Relaxed structures from a DFT study of H2 adsorbed on Al-terminated Al3Ti(110) precovered with 6.4 I per nm²

They can include metastable forms and reference structures, such as a clean host or a free molecule. Learned potentials proposed many of the starting structures, and made any amorphous part.

A slab (Al66H2I9Ti18), relaxed in rev-vdW-DF2 with the first 48 atoms held:
95
Lattice="10.842 0 0 -2.7105 12.9145 0 0 0 30" pbc="T T F"
Al 1.355 2.152 6
Al 4.066 2.152 6
Al 6.776 2.152 6
Al 9.487 2.152 6
Al -1.355 6.457 6
Al 1.355 6.457 6
Al 4.066 6.457 6
Al 6.776 6.457 6
Al -1.355 10.762 6
Al 1.355 10.762 6
Al 4.066 10.762 6
Al 6.776 10.762 6
Al 0 0 7.355
Ti 2.711 0 7.355
Al 5.421 0 7.355
Ti 8.132 0 7.355
Ti 0 4.305 7.355
Al 2.71 4.305 7.355
Ti 5.421 4.305 7.355
Al 8.132 4.305 7.355
Al 0 8.61 7.355
Ti 2.711 8.61 7.355
Al 5.421 8.61 7.355
Ti 8.131 8.61 7.355
Al 1.355 2.152 8.71
Al 4.066 2.152 8.71
Al 6.776 2.152 8.71
Al 9.487 2.152 8.71
Al -1.355 6.457 8.71
Al 1.355 6.457 8.71
Al 4.066 6.457 8.71
Al 6.776 6.457 8.71
Al -1.355 10.762 8.71
Al 1.355 10.762 8.71
Al 4.066 10.762 8.71
Al 6.776 10.762 8.71
Ti 0 0 10.066
Al 2.711 0 10.066
Ti 5.421 0 10.066
Al 8.132 0 10.066
Al 0 4.305 10.066
Ti 2.71 4.305 10.066
Al 5.421 4.305 10.066
Ti 8.132 4.305 10.066
Ti 0 8.61 10.066
Al 2.711 8.61 10.066
Ti 5.421 8.61 10.066
Al 8.131 8.61 10.066
Al 1.342 2.152 11.412
Al 4.066 2.186 11.396
Al 6.785 2.166 11.36
Al 9.475 2.169 11.368
Al -1.339 6.446 11.374
Al 1.355 6.457 11.374
Al 4.05 6.469 11.374
Al 6.776 6.457 11.433
Al -1.355 10.728 11.396
Al 4.078 10.746 11.368
Al 6.768 10.749 11.36
Al 1.368 10.762 11.412
Ti 2.71 0 12.707
Ti 8.131 0 12.702
Ti -0.017 4.266 12.839
Ti 5.394 4.296 12.844
Ti 2.727 8.648 12.839
Ti 8.159 8.618 12.844
Al 10.832 0.028 12.932
Al 2.677 4.279 12.913
Al 8.099 4.297 12.925
Al 0.033 8.635 12.913
Al 5.453 8.617 12.925
Al 2.72 12.887 12.932
Al 6.749 2.108 14.019
Al 4.112 6.4 13.997
Al 1.355 6.457 13.994
Al 9.44 6.514 13.997
Al 6.803 10.807 14.02
Al 4.02 2 14.056
Al 9.495 2.132 14.066
Al 4.057 10.782 14.066
Al -1.31 10.914 14.057
Al 1.35 2.071 14.202
Al 1.36 10.843 14.203
Al 6.776 6.457 14.259
I 4.463 3.665 16.034
I -0.176 5.159 15.984
I 2.888 7.755 15.984
I -1.757 9.249 16.034
I 8.05 2.084 16.387
I 5.502 10.834 16.387
I 1.105 1.388 16.713
I 1.603 11.524 16.714
I 6.777 6.452 16.875
H 7.039 6.993 20.393
H 6.857 6.563 20.981

A slab (Al66H2I9Ti18), relaxed in rev-vdW-DF2 with the first 48 atoms held:
95
Lattice="10.842 0 0 -2.7105 12.9145 0 0 0 30" pbc="T T F"
Al 1.355 2.152 6
Al 4.066 2.152 6
Al 6.776 2.152 6
Al 9.487 2.152 6
Al -1.355 6.457 6
Al 1.355 6.457 6
Al 4.066 6.457 6
Al 6.776 6.457 6
Al -1.355 10.762 6
Al 1.355 10.762 6
Al 4.066 10.762 6
Al 6.776 10.762 6
Al 0 0 7.355
Ti 2.711 0 7.355
Al 5.421 0 7.355
Ti 8.132 0 7.355
Ti 0 4.305 7.355
Al 2.71 4.305 7.355
Ti 5.421 4.305 7.355
Al 8.132 4.305 7.355
Al 0 8.61 7.355
Ti 2.711 8.61 7.355
Al 5.421 8.61 7.355
Ti 8.131 8.61 7.355
Al 1.355 2.152 8.71
Al 4.066 2.152 8.71
Al 6.776 2.152 8.71
Al 9.487 2.152 8.71
Al -1.355 6.457 8.71
Al 1.355 6.457 8.71
Al 4.066 6.457 8.71
Al 6.776 6.457 8.71
Al -1.355 10.762 8.71
Al 1.355 10.762 8.71
Al 4.066 10.762 8.71
Al 6.776 10.762 8.71
Ti 0 0 10.066
Al 2.711 0 10.066
Ti 5.421 0 10.066
Al 8.132 0 10.066
Al 0 4.305 10.066
Ti 2.71 4.305 10.066
Al 5.421 4.305 10.066
Ti 8.132 4.305 10.066
Ti 0 8.61 10.066
Al 2.711 8.61 10.066
Ti 5.421 8.61 10.066
Al 8.131 8.61 10.066
Al 1.371 2.141 11.375
Al 4.066 2.153 11.374
Al 6.76 2.163 11.374
Al 9.486 2.153 11.434
Al 1.355 6.423 11.396
Al 6.788 6.441 11.368
Al 9.478 6.443 11.36
Al 4.079 6.457 11.411
Al -1.368 10.779 11.367
Al 1.343 10.763 11.412
Al 4.066 10.796 11.396
Al 6.784 10.775 11.36
Ti 2.71 8.609 12.706
Ti 8.132 8.609 12.702
Ti 0.027 4.315 12.844
Ti 5.438 4.344 12.839
Ti -0.017 12.878 12.839
Ti 5.394 12.906 12.846
Al 2.743 4.331 12.912
Al 8.164 4.314 12.925
Al -0.009 8.638 12.933
Al 5.431 8.582 12.93
Al 2.677 12.889 12.913
Al 8.098 12.908 12.925
Al 6.823 2.098 13.996
Al 1.307 2.212 13.997
Al 4.065 2.152 13.994
Al -1.329 6.503 14.021
Al 6.75 10.718 14.018
Al 6.768 6.479 14.068
Al 1.401 6.609 14.056
Al 4.017 10.605 14.054
Al -1.346 10.744 14.062
Al 4.071 6.539 14.202
Al 1.35 10.681 14.205
Al 9.486 2.156 14.262
I 2.523 0.854 15.979
I 5.592 3.444 15.985
I 0.963 4.945 16.036
I 4.495 12.276 16.018
I 8.214 6.511 16.39
I 8.061 10.671 16.383
I 4.319 7.225 16.712
I 1.125 10.023 16.725
I 9.482 2.159 16.88
H 4.86 0.116 18.746
H 4.98 0.758 19.119

A slab (Al66H2I9Ti18), relaxed in rev-vdW-DF2 with the first 48 atoms held:
95
Lattice="10.842 0 0 -2.7105 12.9145 0 0 0 30" pbc="T T F"
Al 1.355 2.152 6
Al 4.066 2.152 6
Al 6.776 2.152 6
Al 9.487 2.152 6
Al -1.355 6.457 6
Al 1.355 6.457 6
Al 4.066 6.457 6
Al 6.776 6.457 6
Al -1.355 10.762 6
Al 1.355 10.762 6
Al 4.066 10.762 6
Al 6.776 10.762 6
Al 0 0 7.355
Ti 2.711 0 7.355
Al 5.421 0 7.355
Ti 8.132 0 7.355
Ti 0 4.305 7.355
Al 2.71 4.305 7.355
Ti 5.421 4.305 7.355
Al 8.132 4.305 7.355
Al 0 8.61 7.355
Ti 2.711 8.61 7.355
Al 5.421 8.61 7.355
Ti 8.131 8.61 7.355
Al 1.355 2.152 8.71
Al 4.066 2.152 8.71
Al 6.776 2.152 8.71
Al 9.487 2.152 8.71
Al -1.355 6.457 8.71
Al 1.355 6.457 8.71
Al 4.066 6.457 8.71
Al 6.776 6.457 8.71
Al -1.355 10.762 8.71
Al 1.355 10.762 8.71
Al 4.066 10.762 8.71
Al 6.776 10.762 8.71
Ti 0 0 10.066
Al 2.711 0 10.066
Ti 5.421 0 10.066
Al 8.132 0 10.066
Al 0 4.305 10.066
Ti 2.71 4.305 10.066
Al 5.421 4.305 10.066
Ti 8.132 4.305 10.066
Ti 0 8.61 10.066
Al 2.711 8.61 10.066
Ti 5.421 8.61 10.066
Al 8.131 8.61 10.066
Al 1.342 2.152 11.412
Al 4.066 2.187 11.396
Al 6.785 2.166 11.36
Al 9.475 2.169 11.368
Al -1.339 6.446 11.374
Al 1.355 6.457 11.374
Al 4.049 6.469 11.374
Al 6.776 6.457 11.434
Al -1.355 10.728 11.396
Al 4.077 10.746 11.368
Al 6.767 10.749 11.36
Al 1.368 10.762 11.412
Ti 2.71 0 12.707
Ti 8.131 0 12.702
Ti -0.017 4.267 12.839
Ti 5.394 4.296 12.845
Ti 2.727 8.648 12.839
Ti 8.158 8.619 12.844
Al 10.832 0.028 12.932
Al 2.677 4.279 12.913
Al 8.099 4.298 12.925
Al 0.033 8.635 12.912
Al 5.453 8.617 12.926
Al 2.72 12.887 12.931
Al 6.749 2.108 14.019
Al 4.112 6.401 13.997
Al 1.355 6.458 13.993
Al 9.439 6.515 13.997
Al 6.802 10.807 14.02
Al 4.019 2 14.057
Al 9.495 2.133 14.065
Al 4.057 10.783 14.067
Al -1.31 10.914 14.057
Al 1.35 2.071 14.204
Al 1.36 10.843 14.202
Al 6.776 6.457 14.261
I 4.468 3.665 16.034
I -0.175 5.157 15.978
I 2.886 7.756 15.984
I -1.753 9.249 16.035
I 8.05 2.079 16.384
I 5.502 10.83 16.387
I 1.105 1.398 16.717
I 1.604 11.529 16.712
I 6.773 6.462 16.88
H 8.863 4.621 19.188
H 9.389 4.277 19.601

A slab (Al66H2I9Ti18), relaxed in rev-vdW-DF2 with the first 48 atoms held:
95
Lattice="10.842 0 0 -2.7105 12.9145 0 0 0 30" pbc="T T F"
Al 1.355 2.152 6
Al 4.066 2.152 6
Al 6.776 2.152 6
Al 9.487 2.152 6
Al -1.355 6.457 6
Al 1.355 6.457 6
Al 4.066 6.457 6
Al 6.776 6.457 6
Al -1.355 10.762 6
Al 1.355 10.762 6
Al 4.066 10.762 6
Al 6.776 10.762 6
Al 0 0 7.355
Ti 2.711 0 7.355
Al 5.421 0 7.355
Ti 8.132 0 7.355
Ti 0 4.305 7.355
Al 2.71 4.305 7.355
Ti 5.421 4.305 7.355
Al 8.132 4.305 7.355
Al 0 8.61 7.355
Ti 2.711 8.61 7.355
Al 5.421 8.61 7.355
Ti 8.131 8.61 7.355
Al 1.355 2.152 8.71
Al 4.066 2.152 8.71
Al 6.776 2.152 8.71
Al 9.487 2.152 8.71
Al -1.355 6.457 8.71
Al 1.355 6.457 8.71
Al 4.066 6.457 8.71
Al 6.776 6.457 8.71
Al -1.355 10.762 8.71
Al 1.355 10.762 8.71
Al 4.066 10.762 8.71
Al 6.776 10.762 8.71
Ti 0 0 10.066
Al 2.711 0 10.066
Ti 5.421 0 10.066
Al 8.132 0 10.066
Al 0 4.305 10.066
Ti 2.71 4.305 10.066
Al 5.421 4.305 10.066
Ti 8.132 4.305 10.066
Ti 0 8.61 10.066
Al 2.711 8.61 10.066
Ti 5.421 8.61 10.066
Al 8.131 8.61 10.066
Al 1.343 2.153 11.411
Al 4.066 2.187 11.396
Al 6.784 2.166 11.36
Al 9.475 2.169 11.367
Al -1.339 6.446 11.374
Al 1.355 6.457 11.374
Al 4.05 6.469 11.374
Al 6.776 6.457 11.434
Al -1.356 10.728 11.396
Al 4.078 10.745 11.368
Al 6.768 10.748 11.36
Al 1.368 10.762 11.412
Ti 2.71 0 12.706
Ti 8.131 0 12.702
Ti -0.017 4.267 12.838
Ti 5.394 4.296 12.845
Ti 2.727 8.648 12.839
Ti 8.159 8.619 12.845
Al 10.832 0.029 12.932
Al 2.677 4.279 12.913
Al 8.099 4.298 12.925
Al 0.033 8.635 12.911
Al 5.453 8.617 12.925
Al 2.72 12.887 12.932
Al 6.75 2.108 14.02
Al 4.112 6.401 13.997
Al 1.355 6.457 13.993
Al 9.439 6.514 13.996
Al 6.802 10.807 14.02
Al 4.019 1.999 14.056
Al 9.495 2.133 14.064
Al 4.057 10.782 14.066
Al -1.308 10.917 14.055
Al 1.35 2.072 14.203
Al 1.361 10.844 14.204
Al 6.776 6.457 14.261
I 4.478 3.666 16.028
I -0.179 5.161 15.983
I 2.887 7.754 15.983
I -1.765 9.243 16.021
I 8.057 2.074 16.386
I 5.496 10.829 16.386
I 1.118 1.414 16.721
I 1.593 11.516 16.719
I 6.776 6.46 16.879
H -2.443 11.676 18.825
H 8.106 11.301 19.407

A slab (Al66H2I9Ti18), relaxed in rev-vdW-DF2 with the first 48 atoms held:
95
Lattice="10.842 0 0 -2.7105 12.9145 0 0 0 30" pbc="T T F"
Al 1.355 2.152 6
Al 4.066 2.152 6
Al 6.776 2.152 6
Al 9.487 2.152 6
Al -1.355 6.457 6
Al 1.355 6.457 6
Al 4.066 6.457 6
Al 6.776 6.457 6
Al -1.355 10.762 6
Al 1.355 10.762 6
Al 4.066 10.762 6
Al 6.776 10.762 6
Al 0 0 7.355
Ti 2.711 0 7.355
Al 5.421 0 7.355
Ti 8.132 0 7.355
Ti 0 4.305 7.355
Al 2.71 4.305 7.355
Ti 5.421 4.305 7.355
Al 8.132 4.305 7.355
Al 0 8.61 7.355
Ti 2.711 8.61 7.355
Al 5.421 8.61 7.355
Ti 8.131 8.61 7.355
Al 1.355 2.152 8.71
Al 4.066 2.152 8.71
Al 6.776 2.152 8.71
Al 9.487 2.152 8.71
Al -1.355 6.457 8.71
Al 1.355 6.457 8.71
Al 4.066 6.457 8.71
Al 6.776 6.457 8.71
Al -1.355 10.762 8.71
Al 1.355 10.762 8.71
Al 4.066 10.762 8.71
Al 6.776 10.762 8.71
Ti 0 0 10.066
Al 2.711 0 10.066
Ti 5.421 0 10.066
Al 8.132 0 10.066
Al 0 4.305 10.066
Ti 2.71 4.305 10.066
Al 5.421 4.305 10.066
Ti 8.132 4.305 10.066
Ti 0 8.61 10.066
Al 2.711 8.61 10.066
Ti 5.421 8.61 10.066
Al 8.131 8.61 10.066
Al 4.078 2.136 11.368
Al 6.768 2.139 11.36
Al 9.486 2.118 11.396
Al 1.368 2.152 11.411
Al 1.355 6.491 11.396
Al 4.074 6.471 11.36
Al 6.764 6.474 11.368
Al 9.474 6.457 11.412
Al -1.355 10.762 11.374
Al 1.339 10.773 11.374
Al 4.066 10.762 11.434
Al 6.792 10.751 11.374
Ti 0 4.305 12.706
Ti 5.421 4.305 12.702
Ti 2.727 0.038 12.838
Ti 8.159 0.009 12.845
Ti 2.683 8.6 12.845
Ti 8.115 8.572 12.839
Al 0.033 0.026 12.913
Al 5.454 0.007 12.925
Al 2.72 4.277 12.932
Al 8.122 4.332 12.932
Al -0.034 8.584 12.911
Al 5.388 8.602 12.925
Al 6.803 2.196 14.02
Al 4.04 6.413 14.02
Al 1.403 10.706 13.996
Al -1.355 10.762 13.993
Al 6.73 10.819 13.997
Al 4.057 2.172 14.064
Al 9.534 2.306 14.056
Al 1.308 6.303 14.055
Al 6.785 6.437 14.066
Al 1.361 2.233 14.203
Al 9.482 6.376 14.204
Al 4.066 10.762 14.262
I 9.074 0.64 16.029
I 1.765 7.978 16.02
I 7.955 9.466 15.983
I 0.18 12.058 15.983
I 5.496 2.233 16.386
I 5.346 6.391 16.386
I 1.593 2.891 16.722
I 9.25 5.705 16.719
I 4.067 10.761 16.88
H 2.452 5.543 18.841
H 2.728 5.93 19.424

A slab (Al66I9Ti18), relaxed in rev-vdW-DF2 with the first 48 atoms held:
93
Lattice="10.842 0 0 -2.7105 12.9145 0 0 0 30" pbc="T T F"
Al 1.355 2.152 6
Al 4.066 2.152 6
Al 6.776 2.152 6
Al 9.487 2.152 6
Al -1.355 6.457 6
Al 1.355 6.457 6
Al 4.066 6.457 6
Al 6.776 6.457 6
Al -1.355 10.762 6
Al 1.355 10.762 6
Al 4.066 10.762 6
Al 6.776 10.762 6
Al 0 0 7.355
Ti 2.711 0 7.355
Al 5.421 0 7.355
Ti 8.132 0 7.355
Ti 0 4.305 7.355
Al 2.71 4.305 7.355
Ti 5.421 4.305 7.355
Al 8.132 4.305 7.355
Al 0 8.61 7.355
Ti 2.711 8.61 7.355
Al 5.421 8.61 7.355
Ti 8.131 8.61 7.355
Al 1.355 2.152 8.71
Al 4.066 2.152 8.71
Al 6.776 2.152 8.71
Al 9.487 2.152 8.71
Al -1.355 6.457 8.71
Al 1.355 6.457 8.71
Al 4.066 6.457 8.71
Al 6.776 6.457 8.71
Al -1.355 10.762 8.71
Al 1.355 10.762 8.71
Al 4.066 10.762 8.71
Al 6.776 10.762 8.71
Ti 0 0 10.066
Al 2.711 0 10.066
Ti 5.421 0 10.066
Al 8.132 0 10.066
Al 0 4.305 10.066
Ti 2.71 4.305 10.066
Al 5.421 4.305 10.066
Ti 8.132 4.305 10.066
Ti 0 8.61 10.066
Al 2.711 8.61 10.066
Ti 5.421 8.61 10.066
Al 8.131 8.61 10.066
Al 1.371 2.141 11.375
Al 4.066 2.153 11.374
Al 6.76 2.163 11.374
Al 9.486 2.153 11.434
Al 1.355 6.423 11.396
Al 6.788 6.441 11.368
Al 9.478 6.443 11.36
Al 4.079 6.457 11.411
Al -1.368 10.779 11.367
Al 1.343 10.763 11.412
Al 4.066 10.796 11.396
Al 6.784 10.775 11.36
Ti 2.71 8.609 12.706
Ti 8.132 8.609 12.702
Ti 0.027 4.315 12.844
Ti 5.438 4.344 12.839
Ti -0.017 12.878 12.839
Ti 5.394 12.906 12.846
Al 2.743 4.331 12.912
Al 8.164 4.314 12.925
Al -0.009 8.638 12.933
Al 5.431 8.582 12.93
Al 2.677 12.889 12.913
Al 8.098 12.908 12.925
Al 6.823 2.098 13.996
Al 1.307 2.212 13.997
Al 4.065 2.152 13.994
Al -1.329 6.503 14.021
Al 6.75 10.718 14.018
Al 6.768 6.479 14.068
Al 1.401 6.609 14.056
Al 4.017 10.605 14.054
Al -1.346 10.744 14.062
Al 4.071 6.539 14.202
Al 1.35 10.681 14.205
Al 9.486 2.156 14.262
I 2.523 0.854 15.979
I 5.592 3.444 15.985
I 0.963 4.945 16.036
I 4.495 12.276 16.018
I 8.214 6.511 16.39
I 8.061 10.671 16.383
I 4.319 7.225 16.712
I 1.125 10.023 16.725
I 9.482 2.159 16.88
